First-principles data

We ran r2SCAN+rVV10 on H interstitial impurity inside a free-standing trigonal-prismatic (2H) MoTe$_{2}$ monolayer (remark: not checked against measurements) and found that its E^f[D^0] with H$_{2}$(g) as the reservoir is 0.70 eV.